r2SCAN+rVV10 gives amorphous B38N38H24 (3.210 g/cm3) (remark: a learned potential made the glass; the glass is under strong stress) a harmonic cV at 500 K of 1.38 J g⁻¹ K⁻¹ and a harmonic cV at 600 K of 1.60 J g⁻¹ K⁻¹.
r2SCAN+rVV10 predicts that amorphous (Al2O3)0.7(Nb2O5)0.24(La2O3)0.06 (remark: a learned potential made the glass) has a mean Born charge of Al of 2.94 e, a mean Born charge of La of 4.13 e, a mean Born charge of Nb of 5.13 e and a mean Born charge of O of -2.03 e.
r2SCAN+rVV10 gives amorphous Ge11As23Se66 (at.%) (remark: a learned potential made the glass; this method failed its lab check; its conductivities tend to be low) a kAF (T = 100 K) of 0.127 W m-1 K-1, a kAF (T = 150 K) of 0.135 W m-1 K-1, a kAF (T = 200 K) of 0.139 W m-1 K-1, a kAF (T = 250 K) of 0.141 W m-1 K-1, a kAF (T = 400 K) of 0.143 W m-1 K-1 and a kAF (T = 500 K) of 0.143 W m-1 K-1.
r2SCAN+rVV10 predicts that amorphous Si95P5 oxide (remark: a learned potential made the glass) has a mean Born charge of O of -1.58 e, a mean Born charge of P of 3.20 e and a mean Born charge of Si of 3.19 e.
r2SCAN with HSE06's shift gives amorphous Si63C23H14 (2.222 g/cm3) (remark: a learned potential made the glass; this method failed a lab check: refractive index) a refractive index n at λ = 633 nm of 3.421.
HSE06 hybrid DFT predicts that substitutional Au on the La site (Au_La) in amorphous O60La40 (remark: this method missed its lab check; a learned potential made the glass; only 2 of 5 sites gave a value) has a spread (1σ) across sites of the vertical defect level above Ev for charge -2 to -1 of 0.13 eV.
r2SCAN+rVV10 predicts that amorphous Ge44Sb21Se12S23 (at.%) (remark: a learned potential made the glass) has a mass density of 4.74 g/cm^3.
r2SCAN+rVV10 gives amorphous (HfO2)0.484(ZrO2)0.418(Y2O3)0.099 (remark: a learned potential made the glass) a harmonic cV at 500 K of 0.408 J g⁻¹ K⁻¹ and a harmonic cV at 600 K of 0.421 J g⁻¹ K⁻¹.